{"formula": "tetragonal HfZr2Cu(110) surface", "sg": "P4/mmm", "case": "4.4 Å film", "xc": "r²SCAN", "average DOS within approximately ±0.2 eV of the Fermi level [states/eV per atom]": 0.910}
{"formula": "TaSe2", "sg": "R-3m", "case": "sheet, 4 layers", "xc": "HSE06+D3(BJ)", "average DOS within approximately ±0.2 eV of the Fermi level [states/eV per atom]": 0.460}
{"formula": "YZnSn2", "case": "(100) thin film, about 9 Å thick, with Ge for the outermost Sn", "xc": "r²SCAN", "average DOS within approximately ±0.2 eV of the Fermi level [states/eV per atom]": 0.426}
{"formula": "Heusler NbNi2Sn(110) surface", "case": "6.5 Å film", "xc": "GAM", "average DOS within approximately ±0.2 eV of the Fermi level [states/eV per atom]": 0.988}
{"formula": "PtCu4Ga", "sg": "P-3m1", "case": "(11-20) surface, 6.2 Å film", "xc": "PBEsol", "average DOS within approximately ±0.2 eV of the Fermi level [states/eV per atom]": 0.376}
{"formula": "rhombohedral NiSe", "sg": "R-3m", "case": "2D slab, 2 layers", "xc": "optB86b-vdW", "average DOS within approximately ±0.2 eV of the Fermi level [states/eV per atom]": 0.799}
{"formula": "Zn3In", "sg": "Cmcm", "case": "(001) surface, 8.4 Å film", "xc": "HSE12", "average DOS within approximately ±0.2 eV of the Fermi level [states/eV per atom]": 0.240}
{"formula": "hexagonal DyAgPb", "sg": "P63mc", "xc": "TASK", "average DOS within approximately ±0.2 eV of the Fermi level [states/eV per atom]": 1.603, "electron spin polarization in an energy window around EF [%]": -93.80, "maximum site-projected spin moment [μ_B]": 4.674}
{"formula": "tetragonal WRh2(001) surface", "sg": "I41/amd", "case": "17.2 Å film", "xc": "PBEsol", "average DOS within approximately ±0.2 eV of the Fermi level [states/eV per atom]": 0.750}
{"formula": "MgSc2Ir", "sg": "P4/mmm", "xc": "r²SCAN+SOC", "average DOS within approximately ±0.2 eV of the Fermi level [states/eV per atom]": 0.548}
{"formula": "Ge2C", "sg": "I41/amd", "case": "(110) surface, 11.0 Å film", "xc": "PBEsol", "average DOS within approximately ±0.2 eV of the Fermi level [states/eV per atom]": 0.295}
{"formula": "hexagonal La3RuIn", "sg": "P63/mmc", "xc": "r²SCAN+rVV10", "average DOS within approximately ±0.2 eV of the Fermi level [states/eV per atom]": 0.536}